Computed values

According to PBEsol on HSE06 geometries, a complex of Ga at the Al position and N at the O position in α-aluminium oxide (charge +2, spin 1/2, about C1 symmetry, nucleus: Al with 6 O at 1.84 to 2.04 Å, 2.88 Å from the atom with the most spin) has a quadrupole coupling eQVzz/h of ²⁷Al of 5.90 MHz and a net spin on the atom (in its Voronoi cell) of 0.010 electrons.
At the r2SCAN meta-GGA level, B on Al's site next to Ca on Al's site in wurtzite AlN in P63mc (charge -1, atom: Ca with 5 N at 2.20 to 2.77 Å, part of the defect) shows a Bader charge of Ca (ground state) of 1.42 e.
According to HSE06 hybrid DFT, a single oxygen vacancy with an added NH unit near the amorphous La<sub>2</sub>O<sub>3</sub>/amorphous SiO<sub>2</sub> heterointerface (1.8 Å into the amorphous La2O3 from interface 1) (remark: one site in one model; the passivant doesn't stay bonded at the defect) has a net spin moment (charge state +6) of 0.00 μB.
According to HSE06 + transition-state theory with a kT/h prefactor, a regular O atom near the interface of SiO2 on the polar faces of 4H-SiC (0.9 Å into the amorphous SiO2 from interface 1, the Si face, (0001), of 4H-SiC against SiO2, total charge +1, reaction: H in a bond of the channel → H on the interface's O) (remark: one path at one site in one model; not checked against measurements) has a log10 of the zero-point-corrected reverse rate per second (at 125 °C) of 0.1 and a log10 of the zero-point-corrected reverse rate per second (at 400 °C) of 5.6.